reaction Pt(CH3)(cod)* → Pt(cod)* + CH3* on Si-terminated PtSi(011) (axes b < a < c), cod: 1,5-cyclooctadiene
functional: rev-vdW-DF2
stretched Pt-C bond length in the TS geometry (bond breaking): 2.40 angstrom
ν_imag of the transition state (magnitude, slab frozen): 81 cm⁻¹
net atomic Bader charges summed over the adsorbate in the transition state: -0.79 e
ZPVE correction to the forward barrier height: -0.03 eV

the reaction Pt(CH2)* → Pt* + CH2* on Pt(111)
functional: rev-vdW-DF2
stretched Pt-C bond length in the TS geometry (bond breaking): 2.38 angstrom
ν_imag of the transition state (magnitude, slab frozen): 272 cm⁻¹
net atomic Bader charges summed over the adsorbate in the transition state: -0.06 e
ZPVE correction to the forward barrier height: -0.03 eV